Calculations on a defect pair of nitrogen substituting for carbon and an interstitial oxygen atom in 4H-silicon carbide (4H polytype, charge 0, spin 1/2, on the quasi-cubic site of C, about Cs symmetry, nucleus: C with 4 Si at 1.88 to 1.90 Å, 3.57 Å from the atom with the most spin) with r²SCAN on HSE06 geometries (remark: this charge is never the stable one; in a test radical the isotropic part was over 25% off the all-electron value) yield an isotropic ¹³C hyperfine coupling constant of 20.3 MHz and a ¹³C anisotropic hyperfine parameter b (A∥ = a + 2b) of 0.16 MHz.